Relaxed structures from a DFT study of RuCp2 adsorbed on Al-terminated RuAl(100) precovered with 6.2 CH3 per nm²

They can include metastable forms and reference structures, such as a clean host or a free molecule. Learned potentials proposed many of the starting structures, and made any amorphous part.

A slab (Al72C10H30Ru54), relaxed in rev-vdW-DF2 with the first 72 atoms held:
166
Lattice="12.6974 0 0 0 12.6974 0 0 0 25" pbc="T T F"
Al 0 0 6
Al 4.233 0 6
Al 8.465 0 6
Al 2.116 2.116 6
Al 6.349 2.116 6
Al 10.581 2.116 6
Al 0 4.233 6
Al 4.233 4.233 6
Al 8.465 4.233 6
Al 2.116 6.349 6
Al 6.349 6.349 6
Al 10.581 6.349 6
Al 0 8.465 6
Al 4.233 8.465 6
Al 8.465 8.465 6
Al 2.116 10.581 6
Al 6.349 10.581 6
Al 10.581 10.581 6
Ru 2.116 0 7.496
Ru 6.349 0 7.496
Ru 10.581 0 7.496
Ru 0 2.116 7.496
Ru 4.233 2.116 7.496
Ru 8.465 2.116 7.496
Ru 2.116 4.233 7.496
Ru 6.349 4.233 7.496
Ru 10.581 4.233 7.496
Ru 0 6.349 7.496
Ru 4.233 6.349 7.496
Ru 8.465 6.349 7.496
Ru 2.116 8.465 7.496
Ru 6.349 8.465 7.496
Ru 10.581 8.465 7.496
Ru 0 10.581 7.496
Ru 4.233 10.581 7.496
Ru 8.465 10.581 7.496
Al 0 0 8.993
Al 4.233 0 8.993
Al 8.465 0 8.993
Al 2.116 2.116 8.993
Al 6.349 2.116 8.993
Al 10.581 2.116 8.993
Al 0 4.233 8.993
Al 4.233 4.233 8.993
Al 8.465 4.233 8.993
Al 2.116 6.349 8.993
Al 6.349 6.349 8.993
Al 10.581 6.349 8.993
Al 0 8.465 8.993
Al 4.233 8.465 8.993
Al 8.465 8.465 8.993
Al 2.116 10.581 8.993
Al 6.349 10.581 8.993
Al 10.581 10.581 8.993
Ru 2.116 0 10.489
Ru 6.349 0 10.489
Ru 10.581 0 10.489
Ru 0 2.116 10.489
Ru 4.233 2.116 10.489
Ru 8.465 2.116 10.489
Ru 2.116 4.233 10.489
Ru 6.349 4.233 10.489
Ru 10.581 4.233 10.489
Ru 0 6.349 10.489
Ru 4.233 6.349 10.489
Ru 8.465 6.349 10.489
Ru 2.116 8.465 10.489
Ru 6.349 8.465 10.489
Ru 10.581 8.465 10.489
Ru 0 10.581 10.489
Ru 4.233 10.581 10.489
Ru 8.465 10.581 10.489
Al 6.353 2.114 11.949
Al 10.577 2.114 11.949
Al 6.352 10.585 11.949
Al 10.578 10.585 11.949
Al 0.001 -0.001 11.984
Al 4.232 -0.001 11.984
Al 8.465 -0.001 11.995
Al 2.116 2.132 11.957
Al 0.008 4.241 12
Al 4.224 4.241 12
Al 8.465 4.232 11.986
Al 2.116 6.35 11.978
Al 6.334 6.348 11.958
Al 10.596 6.348 11.958
Al 0.008 8.457 12
Al 4.225 8.457 12
Al 8.465 8.463 11.984
Al 2.116 10.567 11.958
Ru 2.116 0 13.505
Ru 6.347 0 13.504
Ru 10.583 0 13.504
Ru 0.002 2.109 13.479
Ru 4.231 2.11 13.479
Ru 8.465 2.116 13.505
Ru 6.354 4.235 13.486
Ru 10.576 4.235 13.486
Ru 2.116 4.282 13.549
Ru 0.046 6.348 13.548
Ru 4.186 6.348 13.548
Ru 8.465 6.347 13.505
Ru 2.116 8.424 13.543
Ru 6.356 8.463 13.481
Ru 10.574 8.463 13.481
Ru 0.001 10.587 13.483
Ru 4.231 10.588 13.484
Ru 8.465 10.578 13.504
Al 2.116 2.14 14.73
Al 6.345 2.12 14.732
Al 10.585 2.119 14.733
Al 6.325 6.349 14.735
Al 10.604 6.349 14.736
Al 2.116 10.56 14.735
Al 6.346 10.577 14.733
Al 10.585 10.577 14.733
Al 0.009 0.002 15.053
Al 4.224 0.004 15.054
Al 4.257 4.202 15.058
Al 8.464 4.234 15.055
Al 12.674 4.202 15.058
Al 2.116 6.359 15.133
Al 4.262 8.491 15.055
Al 8.465 8.456 15.053
Al 12.668 8.492 15.055
Al 8.466 12.693 15.056
C 4.469 3.931 17.034
C 12.463 3.931 17.034
C 4.523 8.716 17.03
C 12.408 8.722 17.03
C 0.029 0.016 17.052
C 4.206 0.021 17.053
C 8.462 4.234 17.054
C 2.113 6.458 17.121
C 8.465 8.438 17.053
C 8.469 12.679 17.057
H 5.117 3.061 17.245
H 11.822 3.055 17.246
H 5.381 9.379 17.243
H 11.557 9.395 17.241
H 11.728 0.203 17.483
H 5.176 0.327 17.48
H 3.449 0.718 17.45
H 0.699 0.797 17.451
H 8.526 1 17.478
H 0.728 3.743 17.541
H 3.509 3.735 17.541
H 7.601 3.683 17.471
H 9.373 3.775 17.473
H 4.93 4.798 17.539
H 11.996 4.794 17.538
H 8.409 5.26 17.459
H 2.123 7.503 17.456
H 4.724 7.761 17.544
H 12.196 7.77 17.545
H 7.577 7.923 17.46
H 9.351 7.922 17.46
H 0.592 9.162 17.528
H 3.646 9.165 17.528
H 8.465 9.456 17.48
H 3.975 11.723 17.47
H 0.379 11.751 17.466
H 9.325 12.116 17.467
H 7.556 12.214 17.47
H 1.22 5.988 17.556
H 2.992 5.968 17.561

A slab (Al72C10H30Ru54), relaxed in rev-vdW-DF2 with the first 72 atoms held:
166
Lattice="12.6974 0 0 0 12.6974 0 0 0 25" pbc="T T F"
Al 0 0 6
Al 4.233 0 6
Al 8.465 0 6
Al 2.116 2.116 6
Al 6.349 2.116 6
Al 10.581 2.116 6
Al 0 4.233 6
Al 4.233 4.233 6
Al 8.465 4.233 6
Al 2.116 6.349 6
Al 6.349 6.349 6
Al 10.581 6.349 6
Al 0 8.465 6
Al 4.233 8.465 6
Al 8.465 8.465 6
Al 2.116 10.581 6
Al 6.349 10.581 6
Al 10.581 10.581 6
Ru 2.116 0 7.496
Ru 6.349 0 7.496
Ru 10.581 0 7.496
Ru 0 2.116 7.496
Ru 4.233 2.116 7.496
Ru 8.465 2.116 7.496
Ru 2.116 4.233 7.496
Ru 6.349 4.233 7.496
Ru 10.581 4.233 7.496
Ru 0 6.349 7.496
Ru 4.233 6.349 7.496
Ru 8.465 6.349 7.496
Ru 2.116 8.465 7.496
Ru 6.349 8.465 7.496
Ru 10.581 8.465 7.496
Ru 0 10.581 7.496
Ru 4.233 10.581 7.496
Ru 8.465 10.581 7.496
Al 0 0 8.993
Al 4.233 0 8.993
Al 8.465 0 8.993
Al 2.116 2.116 8.993
Al 6.349 2.116 8.993
Al 10.581 2.116 8.993
Al 0 4.233 8.993
Al 4.233 4.233 8.993
Al 8.465 4.233 8.993
Al 2.116 6.349 8.993
Al 6.349 6.349 8.993
Al 10.581 6.349 8.993
Al 0 8.465 8.993
Al 4.233 8.465 8.993
Al 8.465 8.465 8.993
Al 2.116 10.581 8.993
Al 6.349 10.581 8.993
Al 10.581 10.581 8.993
Ru 2.116 0 10.489
Ru 6.349 0 10.489
Ru 10.581 0 10.489
Ru 0 2.116 10.489
Ru 4.233 2.116 10.489
Ru 8.465 2.116 10.489
Ru 2.116 4.233 10.489
Ru 6.349 4.233 10.489
Ru 10.581 4.233 10.489
Ru 0 6.349 10.489
Ru 4.233 6.349 10.489
Ru 8.465 6.349 10.489
Ru 2.116 8.465 10.489
Ru 6.349 8.465 10.489
Ru 10.581 8.465 10.489
Ru 0 10.581 10.489
Ru 4.233 10.581 10.489
Ru 8.465 10.581 10.489
Al 6.353 2.114 11.949
Al 10.578 2.114 11.949
Al 6.352 10.585 11.949
Al 10.578 10.585 11.949
Al 0.001 -0.001 11.985
Al 4.231 -0.001 11.984
Al 8.464 -0.001 11.995
Al 2.116 2.132 11.957
Al 0.008 4.241 12
Al 4.224 4.241 12
Al 8.464 4.232 11.986
Al 2.116 6.35 11.978
Al 6.335 6.348 11.958
Al 10.597 6.348 11.958
Al 0.008 8.456 12.001
Al 4.225 8.457 12
Al 8.465 8.463 11.984
Al 2.116 10.567 11.958
Ru 2.116 0 13.505
Ru 6.347 0 13.505
Ru 10.583 0 13.503
Ru 0.002 2.11 13.481
Ru 4.231 2.109 13.479
Ru 8.466 2.116 13.505
Ru 6.353 4.234 13.485
Ru 10.575 4.235 13.486
Ru 2.116 4.281 13.549
Ru 0.048 6.348 13.55
Ru 4.189 6.349 13.546
Ru 8.466 6.347 13.505
Ru 2.116 8.423 13.544
Ru 6.356 8.463 13.481
Ru 10.574 8.463 13.481
Ru 0.001 10.587 13.485
Ru 4.231 10.588 13.482
Ru 8.465 10.579 13.504
Al 2.116 2.14 14.73
Al 6.345 2.119 14.732
Al 10.585 2.12 14.732
Al 6.326 6.349 14.735
Al 10.605 6.349 14.736
Al 2.116 10.56 14.735
Al 6.345 10.577 14.733
Al 10.584 10.577 14.733
Al 0.007 0.004 15.054
Al 4.223 0.001 15.053
Al 4.257 4.202 15.058
Al 8.461 4.235 15.055
Al 12.673 4.203 15.058
Al 2.121 6.358 15.133
Al 4.262 8.493 15.054
Al 8.466 8.456 15.053
Al 12.668 8.489 15.056
Al 8.465 12.693 15.057
C 4.47 3.933 17.033
C 12.456 3.937 17.034
C 4.516 8.741 17.028
C 12.404 8.697 17.033
C 0.014 0.02 17.053
C 4.197 0.01 17.052
C 8.443 4.24 17.054
C 2.168 6.447 17.121
C 8.468 8.44 17.053
C 8.471 12.678 17.057
H 5.082 3.038 17.245
H 11.757 3.107 17.247
H 5.322 9.47 17.234
H 11.52 9.325 17.25
H 5.206 0.121 17.486
H 11.796 0.468 17.474
H 0.866 0.595 17.456
H 3.587 0.839 17.451
H 8.397 0.998 17.479
H 7.636 3.61 17.466
H 0.708 3.676 17.533
H 3.506 3.783 17.549
H 9.391 3.87 17.482
H 4.971 4.782 17.528
H 12.054 4.827 17.547
H 8.289 5.257 17.455
H 3.134 6.104 17.516
H 2.027 7.479 17.468
H 12.24 7.732 17.541
H 4.794 7.807 17.544
H 9.307 7.849 17.459
H 7.54 8.005 17.462
H 3.611 9.122 17.53
H 0.566 9.177 17.531
H 8.557 9.454 17.478
H 0.091 11.699 17.472
H 3.775 11.774 17.462
H 7.63 12.097 17.472
H 9.396 12.232 17.463
H 1.384 5.835 17.588

A slab (Al72C10H30Ru54), relaxed in rev-vdW-DF2 with the first 72 atoms held:
166
Lattice="12.6974 0 0 0 12.6974 0 0 0 25" pbc="T T F"
Al 0 0 6
Al 4.233 0 6
Al 8.465 0 6
Al 2.116 2.116 6
Al 6.349 2.116 6
Al 10.581 2.116 6
Al 0 4.233 6
Al 4.233 4.233 6
Al 8.465 4.233 6
Al 2.116 6.349 6
Al 6.349 6.349 6
Al 10.581 6.349 6
Al 0 8.465 6
Al 4.233 8.465 6
Al 8.465 8.465 6
Al 2.116 10.581 6
Al 6.349 10.581 6
Al 10.581 10.581 6
Ru 2.116 0 7.496
Ru 6.349 0 7.496
Ru 10.581 0 7.496
Ru 0 2.116 7.496
Ru 4.233 2.116 7.496
Ru 8.465 2.116 7.496
Ru 2.116 4.233 7.496
Ru 6.349 4.233 7.496
Ru 10.581 4.233 7.496
Ru 0 6.349 7.496
Ru 4.233 6.349 7.496
Ru 8.465 6.349 7.496
Ru 2.116 8.465 7.496
Ru 6.349 8.465 7.496
Ru 10.581 8.465 7.496
Ru 0 10.581 7.496
Ru 4.233 10.581 7.496
Ru 8.465 10.581 7.496
Al 0 0 8.993
Al 4.233 0 8.993
Al 8.465 0 8.993
Al 2.116 2.116 8.993
Al 6.349 2.116 8.993
Al 10.581 2.116 8.993
Al 0 4.233 8.993
Al 4.233 4.233 8.993
Al 8.465 4.233 8.993
Al 2.116 6.349 8.993
Al 6.349 6.349 8.993
Al 10.581 6.349 8.993
Al 0 8.465 8.993
Al 4.233 8.465 8.993
Al 8.465 8.465 8.993
Al 2.116 10.581 8.993
Al 6.349 10.581 8.993
Al 10.581 10.581 8.993
Ru 2.116 0 10.489
Ru 6.349 0 10.489
Ru 10.581 0 10.489
Ru 0 2.116 10.489
Ru 4.233 2.116 10.489
Ru 8.465 2.116 10.489
Ru 2.116 4.233 10.489
Ru 6.349 4.233 10.489
Ru 10.581 4.233 10.489
Ru 0 6.349 10.489
Ru 4.233 6.349 10.489
Ru 8.465 6.349 10.489
Ru 2.116 8.465 10.489
Ru 6.349 8.465 10.489
Ru 10.581 8.465 10.489
Ru 0 10.581 10.489
Ru 4.233 10.581 10.489
Ru 8.465 10.581 10.489
Al 4.232 0.01 11.983
Al 8.458 -0.001 11.959
Al 12.693 0.004 11.985
Al 2.116 2.115 11.961
Al 6.349 2.115 11.991
Al 10.584 2.125 11.98
Al 0.001 4.234 11.991
Al 4.236 4.223 11.98
Al 8.465 4.233 11.961
Al 2.109 6.35 11.959
Al 6.345 6.344 11.985
Al 10.581 6.339 11.983
Al 4.233 8.464 11.964
Al 8.476 8.465 11.95
Al 12.693 8.458 11.979
Al 2.127 10.581 11.95
Al 6.344 10.588 11.979
Al 10.582 10.582 11.964
Ru 2.111 0.001 13.469
Ru 10.617 0.034 13.525
Ru 4.285 2.116 13.536
Ru 8.465 2.116 13.462
Ru 12.65 2.115 13.543
Ru 2.116 4.233 13.462
Ru 6.301 4.233 13.544
Ru 10.634 4.233 13.536
Ru 4.269 6.315 13.525
Ru 8.459 6.348 13.469
Ru 10.625 8.432 13.524
Ru 2.091 8.463 13.473
Ru 6.348 8.465 13.504
Ru 0 10.581 13.504
Ru 4.277 10.615 13.524
Ru 8.44 10.583 13.473
Ru 6.298 0 13.552
Ru 12.647 6.348 13.552
Al 8.459 0.007 14.722
Al 2.117 2.118 14.71
Al 8.466 4.23 14.71
Al 2.11 6.342 14.722
Al 4.216 8.462 14.734
Al 8.486 8.46 14.721
Al 2.137 10.586 14.721
Al 10.565 10.584 14.734
Al 4.181 0.025 15.085
Al 6.398 2.119 15.083
Al 10.537 2.138 15.084
Al 0.049 4.229 15.082
Al 4.188 4.211 15.084
Al 10.529 6.324 15.084
Al 6.38 6.357 15.074
Al 0.018 8.473 15.078
Al 6.367 10.573 15.078
Al 0.032 12.689 15.074
C 6.627 2.124 17.068
C 10.282 2.097 17.064
C 0.278 4.221 17.068
C 3.933 4.251 17.064
C 10.251 6.393 17.063
C 6.495 6.504 17.062
C 0.206 8.586 17.064
C 6.556 10.459 17.064
C 0.15 12.543 17.062
C 3.902 12.651 17.064
H 7.35 9.745 17.349
H 3.278 0.792 17.419
H 7.198 1.244 17.411
H 9.69 1.218 17.373
H 7.185 3.013 17.41
H 9.736 2.987 17.425
H 0.832 3.329 17.409
H 3.384 3.363 17.424
H 0.853 5.099 17.412
H 3.345 5.133 17.374
H 9.629 5.551 17.418
H 7.192 7.301 17.369
H 9.724 7.318 17.36
H 0.998 9.3 17.352
H 0.851 11.748 17.367
H 3.381 11.723 17.359
H 0.498 0.777 17.539
H 6.845 5.573 17.54
H 5.516 6.745 17.51
H 0.47 7.613 17.513
H 6.822 11.431 17.512
H 11.869 12.299 17.511
H 5.667 2.118 17.603
H 11.232 2.055 17.615
H 12.016 4.231 17.603
H 4.884 4.289 17.615
H 11.191 6.365 17.631
H 11.977 8.924 17.56
H 5.632 10.121 17.562
H 4.843 12.683 17.631

A slab (Al72C10H30Ru54), relaxed in rev-vdW-DF2 with the first 72 atoms held:
166
Lattice="12.6974 0 0 0 12.6974 0 0 0 25" pbc="T T F"
Al 0 0 6
Al 4.233 0 6
Al 8.465 0 6
Al 2.116 2.116 6
Al 6.349 2.116 6
Al 10.581 2.116 6
Al 0 4.233 6
Al 4.233 4.233 6
Al 8.465 4.233 6
Al 2.116 6.349 6
Al 6.349 6.349 6
Al 10.581 6.349 6
Al 0 8.465 6
Al 4.233 8.465 6
Al 8.465 8.465 6
Al 2.116 10.581 6
Al 6.349 10.581 6
Al 10.581 10.581 6
Ru 2.116 0 7.496
Ru 6.349 0 7.496
Ru 10.581 0 7.496
Ru 0 2.116 7.496
Ru 4.233 2.116 7.496
Ru 8.465 2.116 7.496
Ru 2.116 4.233 7.496
Ru 6.349 4.233 7.496
Ru 10.581 4.233 7.496
Ru 0 6.349 7.496
Ru 4.233 6.349 7.496
Ru 8.465 6.349 7.496
Ru 2.116 8.465 7.496
Ru 6.349 8.465 7.496
Ru 10.581 8.465 7.496
Ru 0 10.581 7.496
Ru 4.233 10.581 7.496
Ru 8.465 10.581 7.496
Al 0 0 8.993
Al 4.233 0 8.993
Al 8.465 0 8.993
Al 2.116 2.116 8.993
Al 6.349 2.116 8.993
Al 10.581 2.116 8.993
Al 0 4.233 8.993
Al 4.233 4.233 8.993
Al 8.465 4.233 8.993
Al 2.116 6.349 8.993
Al 6.349 6.349 8.993
Al 10.581 6.349 8.993
Al 0 8.465 8.993
Al 4.233 8.465 8.993
Al 8.465 8.465 8.993
Al 2.116 10.581 8.993
Al 6.349 10.581 8.993
Al 10.581 10.581 8.993
Ru 2.116 0 10.489
Ru 6.349 0 10.489
Ru 10.581 0 10.489
Ru 0 2.116 10.489
Ru 4.233 2.116 10.489
Ru 8.465 2.116 10.489
Ru 2.116 4.233 10.489
Ru 6.349 4.233 10.489
Ru 10.581 4.233 10.489
Ru 0 6.349 10.489
Ru 4.233 6.349 10.489
Ru 8.465 6.349 10.489
Ru 2.116 8.465 10.489
Ru 6.349 8.465 10.489
Ru 10.581 8.465 10.489
Ru 0 10.581 10.489
Ru 4.233 10.581 10.489
Ru 8.465 10.581 10.489
Al 0 0.007 11.983
Al 2.099 2.116 11.953
Al 6.345 2.116 11.962
Al 10.582 2.116 11.982
Al 0 4.225 11.983
Al 4.237 4.241 11.986
Al 8.471 4.234 11.959
Al 2.122 6.347 11.959
Al 10.585 6.34 11.986
Al 6.348 6.356 11.983
Al 4.233 8.465 11.982
Al 8.447 8.465 11.953
Al 12.694 8.465 11.962
Al 2.122 10.583 11.959
Al 6.348 10.574 11.983
Al 10.585 10.59 11.986
Al 4.237 12.689 11.985
Al 8.471 12.696 11.959
Ru 4.231 2.116 13.494
Ru 8.485 2.116 13.462
Ru 12.635 2.116 13.534
Ru 2.122 4.234 13.47
Ru 6.312 4.266 13.528
Ru 8.471 6.347 13.47
Ru 12.66 6.315 13.528
Ru 2.137 8.465 13.462
Ru 6.286 8.465 13.534
Ru 10.579 8.465 13.494
Ru 8.47 10.583 13.47
Ru 12.66 10.615 13.528
Ru 2.122 12.696 13.47
Ru 6.312 12.664 13.528
Ru 10.631 0 13.553
Ru 10.631 4.233 13.553
Ru 4.282 6.349 13.553
Ru 4.282 10.581 13.553
Al 2.089 2.116 14.707
Al 6.362 2.116 14.733
Al 8.47 4.235 14.721
Al 2.121 6.346 14.721
Al 0.013 8.465 14.733
Al 8.437 8.465 14.707
Al 2.121 10.584 14.721
Al 8.47 12.695 14.721
Al 0.05 0.017 15.086
Al 4.201 0.012 15.075
Al 10.542 2.116 15.089
Al 0.05 4.215 15.086
Al 4.201 4.221 15.076
Al 6.399 6.365 15.086
Al 10.55 6.361 15.075
Al 4.193 8.465 15.089
Al 6.398 10.564 15.086
Al 10.55 10.569 15.076
C 0.321 0.001 17.067
C 4.087 0.155 17.064
C 10.225 2.115 17.066
C 4.085 4.082 17.064
C 0.317 4.233 17.067
C 6.669 6.35 17.067
C 10.436 6.503 17.064
C 3.877 8.464 17.066
C 10.434 10.432 17.064
C 6.666 10.582 17.067
H 0.838 0.911 17.417
H 3.366 0.929 17.375
H 9.636 1.231 17.374
H 9.649 3.005 17.377
H 0.842 3.328 17.418
H 3.362 3.311 17.377
H 0.934 5.095 17.378
H 7.295 5.494 17.376
H 7.186 7.26 17.417
H 9.714 7.276 17.375
H 3.287 7.581 17.374
H 3.3 9.355 17.376
H 7.191 9.677 17.418
H 9.71 9.661 17.377
H 7.283 11.444 17.378
H 0.947 11.842 17.376
H 5.059 0.424 17.512
H 5.056 3.813 17.515
H 3.765 5.027 17.536
H 10.115 5.56 17.538
H 11.407 6.772 17.513
H 11.404 10.162 17.515
H 10.114 11.376 17.536
H 3.766 11.91 17.538
H 12.07 4.294 17.626
H 5.726 6.28 17.627
H 5.721 10.643 17.626
H 12.075 12.628 17.628
H 11.15 2.107 17.661
H 4.801 8.457 17.661

A slab (Al72C20H40Ru55), relaxed in rev-vdW-DF2 with the first 72 atoms held:
187
Lattice="12.6974 0 0 0 12.6974 0 0 0 30" pbc="T T F"
Al 0 0 6
Al 4.233 0 6
Al 8.465 0 6
Al 2.116 2.116 6
Al 6.349 2.116 6
Al 10.581 2.116 6
Al 0 4.233 6
Al 4.233 4.233 6
Al 8.465 4.233 6
Al 2.116 6.349 6
Al 6.349 6.349 6
Al 10.581 6.349 6
Al 0 8.465 6
Al 4.233 8.465 6
Al 8.465 8.465 6
Al 2.116 10.581 6
Al 6.349 10.581 6
Al 10.581 10.581 6
Ru 2.116 0 7.496
Ru 6.349 0 7.496
Ru 10.581 0 7.496
Ru 0 2.116 7.496
Ru 4.233 2.116 7.496
Ru 8.465 2.116 7.496
Ru 2.116 4.233 7.496
Ru 6.349 4.233 7.496
Ru 10.581 4.233 7.496
Ru 0 6.349 7.496
Ru 4.233 6.349 7.496
Ru 8.465 6.349 7.496
Ru 2.116 8.465 7.496
Ru 6.349 8.465 7.496
Ru 10.581 8.465 7.496
Ru 0 10.581 7.496
Ru 4.233 10.581 7.496
Ru 8.465 10.581 7.496
Al 0 0 8.993
Al 4.233 0 8.993
Al 8.465 0 8.993
Al 2.116 2.116 8.993
Al 6.349 2.116 8.993
Al 10.581 2.116 8.993
Al 0 4.233 8.993
Al 4.233 4.233 8.993
Al 8.465 4.233 8.993
Al 2.116 6.349 8.993
Al 6.349 6.349 8.993
Al 10.581 6.349 8.993
Al 0 8.465 8.993
Al 4.233 8.465 8.993
Al 8.465 8.465 8.993
Al 2.116 10.581 8.993
Al 6.349 10.581 8.993
Al 10.581 10.581 8.993
Ru 2.116 0 10.489
Ru 6.349 0 10.489
Ru 10.581 0 10.489
Ru 0 2.116 10.489
Ru 4.233 2.116 10.489
Ru 8.465 2.116 10.489
Ru 2.116 4.233 10.489
Ru 6.349 4.233 10.489
Ru 10.581 4.233 10.489
Ru 0 6.349 10.489
Ru 4.233 6.349 10.489
Ru 8.465 6.349 10.489
Ru 2.116 8.465 10.489
Ru 6.349 8.465 10.489
Ru 10.581 8.465 10.489
Ru 0 10.581 10.489
Ru 4.233 10.581 10.489
Ru 8.465 10.581 10.489
Al 10.58 2.109 11.948
Al 4.233 0.002 11.985
Al 2.112 2.116 11.958
Al 6.353 2.115 11.958
Al 0.007 4.237 11.987
Al 4.233 4.237 11.985
Al 8.459 4.234 11.987
Al 6.342 6.346 11.982
Al 10.582 6.336 11.957
Al 2.121 6.351 11.984
Al 0.006 8.467 11.957
Al 4.229 8.465 11.964
Al 8.457 8.468 11.954
Al 2.12 10.581 11.983
Al 6.347 10.579 11.983
Al 10.582 10.593 11.965
Al 0.004 12.693 11.99
Al 8.463 12.692 11.99
Ru 4.233 2.124 13.446
Ru 10.579 8.466 13.434
Ru 0.003 2.116 13.469
Ru 8.462 2.115 13.472
Ru 10.582 4.238 13.497
Ru 2.116 4.282 13.542
Ru 6.349 4.278 13.541
Ru 0.032 6.313 13.542
Ru 4.23 6.297 13.531
Ru 8.432 6.311 13.536
Ru 2.105 8.468 13.481
Ru 6.353 8.461 13.471
Ru 0.033 10.622 13.549
Ru 4.234 10.638 13.525
Ru 2.12 12.65 13.543
Ru 6.35 12.646 13.54
Ru 10.581 12.675 13.518
Ru 8.434 10.619 13.551
Al 2.121 2.118 14.706
Al 6.345 2.114 14.705
Al 10.582 2.11 14.707
Al 10.58 6.362 14.744
Al 4.23 8.466 14.697
Al 8.476 8.463 14.732
Al 12.677 8.467 14.743
Al 10.582 10.548 14.793
Al 0.001 0.042 15.073
Al 8.466 0.036 15.077
Al 4.242 0.068 15.069
Al 4.232 4.186 15.072
Al 8.473 4.195 15.066
Al 12.692 4.195 15.067
Al 2.136 6.394 15.085
Al 6.323 6.386 15.079
Al 2.148 10.546 15.088
Al 6.322 10.532 15.081
C 4.3 0.425 17.041
C 8.521 0.252 17.074
C 12.617 0.304 17.069
C 4.234 3.968 17.063
C 8.62 4.04 17.059
C 12.584 3.981 17.058
C 2.143 6.605 17.078
C 6.328 6.58 17.072
C 6.196 10.234 17.059
C 2.327 10.372 17.079
H 4.924 1.309 17.249
H 11.823 3.236 17.343
H 6.66 9.278 17.341
H 0.208 9.361 17.304
H 10.819 11.106 17.271
H 3.297 0.647 17.448
H 11.703 0.848 17.369
H 0.772 0.914 17.415
H 9.287 0.985 17.383
H 3.402 3.328 17.402
H 9.46 3.387 17.351
H 5.166 3.494 17.415
H 3.103 7.018 17.434
H 5.425 7.098 17.436
H 7.191 7.181 17.404
H 1.359 7.301 17.418
C 11.856 9.094 17.417
H 2.337 9.319 17.404
C 10.744 10.02 17.36
H 5.142 10.148 17.367
H 3.284 10.806 17.395
H 7.556 0.629 17.455
H 0.843 3.637 17.49
H 7.711 3.618 17.521
H 8.797 5.017 17.536
H 4.145 4.927 17.589
H 12.32 4.915 17.58
H 6.384 5.614 17.593
H 1.986 5.654 17.606
H 8.731 12.018 17.624
H 4.715 12.296 17.634
C 11.33 7.794 17.739
C 9.543 9.283 17.672
H 8.544 9.703 17.737
H 1.557 10.902 17.66
H 6.645 11.034 17.667
H 12.644 12.073 17.66
H 11.913 6.885 17.858
C 9.908 7.913 17.894
H 9.227 7.105 18.151
Ru 10.913 9.192 19.366
H 11.279 11.815 20.617
H 0.667 10.088 20.696
C 12.325 9.844 20.902
C 11.222 10.757 20.862
C 11.815 8.549 21.246
C 10.029 10.029 21.181
H 9.025 10.441 21.23
H 12.401 7.64 21.355
C 10.396 8.664 21.419
H 9.717 7.857 21.684
